At the transition-state theory on ωB97M-V//r2SCAN+rVV10 level, BCl3 adsorbed on dehydrated a-SiO2 (1.4 free OH nm⁻², strained and exposed Si) (1.45 nm² supercell) (remark: not checked against measurements; one patch of a glass that a learned potential made; the slab has a lower form) shows an Arrhenius E_des for intact molecular desorption at 250 °C of 0.56 eV, a lg(k_des/s⁻¹), molecular desorption, T = 150 °C of 10.1, a lg(k_des/s⁻¹), molecular desorption, T = 250 °C of 11.4, a lg(k_des/s⁻¹), molecular desorption, T = 350 °C of 12.2 and a lg(k_des/s⁻¹), molecular desorption, T = 450 °C of 12.8.
At the ωB97X-D3(BJ) level, gaseous W(C2Me2)(CO)4⁺ (doublet, cation of: (2-butyne)tetracarbonyltungsten) shows a zero-point vibrational energy of 3.259 eV.
According to r2SCAN molecular dynamics, one impact of a neutral 25 eV Ar atom on Si(100)-(2×1):Br with one Br per dimer Si atom (incident along the normal, aimed at a point 0.1 Å from the highest atom, which is Br, on a line that passes 0.10 Å from Br 2.1 Å above the top and 0.70 Å from Si at the top, slab at 0 K) (remark: not checked against measurements; one trajectory, not a mean) has a final translational energy E_f of scattered Ar of 4.60 eV, a scattered Ar energy normalized to its incident energy of 18.4 %, an Ar reflection angle (from the surface normal) of 13 degrees and a lab-frame scattering angle of reflected Ar w.r.t. its incident direction of 167 degrees.
At the RPBE//rev-vdW-DF2 level, the elementary step cyclo[CCCH2CH2CCCH2CH2]* → cyclo[CCCH2CH2CCCH2CH]* + H* on the Ir(211) surface (remark: not checked against measurements) shows an energy change of the surface reaction, each species adsorbed on its own of -0.39 eV.
At the HSE06 ΔSCF on r2SCAN geometries level, an O atom (neighbours Ga at 1.85 Å (which has 4 O), In at 2.15 Å (6 O), In at 2.18 Å (6 O); 3.21 Å from the defect) at an O vacancy (charge 0; the missing O was bonded to 2 In and 1 Ga; nearest metals Ga at 1.6 Å, In at 1.9 Å, In at 2.6 Å, In at 3.5 Å and In at 3.7 Å) in amorphous oxide with a metal composition of In:Ga:Zn = 3:1:1 (remark: not checked against measurements; a learned potential made the glass; it may ionize in a larger cell) shows an O 1s core-level binding energy shift relative to the O average in the defect-free film of 0.51 eV.
At the rev-vdW-DF2 level, pseudomorphic Mo on monolayer WSe2 (remark: the same calculation in r2SCAN+rVV10 missed its lab check on wetting) shows a formation energy per atom of monolayer 1 relative to the unstrained bulk metal (negative = wetting) of 3.63 eV, a formation energy per atom of monolayer 2 relative to the unstrained bulk metal of -0.83 eV, a formation energy per atom of monolayer 3 relative to the unstrained bulk metal of 1.25 eV, a Δγ = (EML/sub − E_sub − N E_bulk)/A of 6.16 J/m² and a cohesive energy per atom of the first monolayer on the substrate, including film–substrate bonding, vs. free atoms (positive = bound) of 3.13 eV.
According to r2SCAN+rVV10, a full inhibitor layer of aniline (bound by aniline → aniline*) on bare Pt(111) slab (A = 1.67 nm², θ = 1.8 molecules nm⁻²) has a work function of 3.66 eV.
According to RPBE ΔSCF on r2SCAN+rVV10 geometries, a surface Al atom (bonded to 6 Ni and 4 Al, and to W of the adsorbate; 0.1 Å above the adsorbate-free surface's top heavy atom) beside reacted W(CO)6 (split into C5O5W (on Al and Ni) and CO (on Ni)) on bare NiAl(110) (coverage 1.08 per nm²) (remark: its lab check passed, but had no case like this; other products may be lower) has a binding energy offset of the aluminum 2p3/2 photoemission peak from the substrate's own peak of -0.02 eV.
At the PBEsol + Boltzmann transport level, L10 TiGa (space group P4/mmm) (remark: the same calculation in r2SCAN missed its lab check) shows a ρph along the a axis at 673 K of 29.9 μΩ-cm, an electrical resistivity due to phonon scattering at 673 K, current along c of 65.9 μΩ-cm and an average electrical resistivity over crystal directions at 673 K, phonon scattering only of 36.6 μΩ-cm.
At the r2SCAN+rVV10 level, interstitial Ag in 2H-WS2 (space group P63/mmc) (remark: the spin is unsure; a lower state may be missing) shows an unpaired electron count at charge +1 of 0.0, an unpaired electron count at charge 0 of 1 and a μ_Ag in the PAW sphere at defect charge state q = 0 of 0.07 μB.
At the HSE06 on r2SCAN+rVV10 geometries level, 5L-MoS2 in the AbA/BaB/AcA/BaB/AbA stacking configuration (bottom-up stacking notation, uppercase anions) (remark: not checked against measurements) shows a theoretical energy gap of 1.52 eV.
According to detailed balance with unit sticking on optB88-vdW//rev-vdW-DF2, AlCl/Ru(0001) (remark: the same calculation in rev-vdW-DF2 missed its lab check on binding energies) has a log₁₀ of the desorption rate coefficient in s⁻¹ at 200 °C of -15.6, a log₁₀ of the desorption rate coefficient in s⁻¹ at 300 °C of -10.2 and a log₁₀ of the desorption rate coefficient in s⁻¹ at 400 °C of -6.5.